Computed values

Crystal  Symmetry  Case  Method  Result
AuPd<sub>2</sub>  Immm  neutral gold vacancy, 27-atom cell  DFT-PBEsol  mean outward displacement of first-shell atoms from the defect site -0.048 angstrom; max. displacement of host atoms 0.077 angstrom
ScAlN2  C2/m  C substituting for N (next to 4 Al and 2 Sc), 1 in 16  DFT-PBEsol  lattice parameter a 10.05 angstrom; unit-cell edge length b 3.033 angstrom; lattice constant c 5.278 angstrom; average distance from the impurity site to the 6 nearest atoms 2.148 angstrom; relative change in volume per atom 0.725 %
AlGaScN<sub>3</sub>  Imm2  (010) facet, 8.8 Å film  HSEsol  computed energy gap 3.16 eV
SnTiS<sub>2</sub>Se<sub>2</sub>  P2/m  sheet, 1 layer  optB86b-vdW  density of states within about 0.2 eV of the Fermi energy 0.221 states/eV per atom
Mg<sub>4</sub>Ge<sub>4</sub>SN<sub>7</sub>  P1  middle pair  DFT-r2SCAN  E<sub>int</sub> of the pair (< 0 for attraction) -1.597 eV
Ge2Si3  C2/m  (001) surface, 10.6 Å film, hydrogen-capped  DFT-PBEsol  E<sub>vac</sub> − E<sub>CBM</sub> 3.73 eV
CaGa4  C2/m  -  DFT-PBE  V/N 20.7 Å³/atom
zinc-blende GaSb  F-43m  tin substituting for gallium, 1 in 16  PW91  computed ε(lowest unoccupied) − ε(highest occupied) 0.000 eV
YNi5  P6/mmm  -  DFT-r2SCAN  net magnetization 0.30 Bohr magnetons per atom
TiSeTe  R3m  sheet, 5 layers  PBE+D3(BJ)  workfunction 5.26 eV
TiHfO<sub>4</sub>  P2/c  (001) facet, 7.7 Å film  DFT-r2SCAN  surface formation energy 1.26 J m-2
β-Ge<sub>3</sub>N<sub>4</sub>  -  neutral hydrogen interstitial defect, 28-atom cell, N-rich  DFT-PBEsol  ΔE<sub>f</sub> 1.46 eV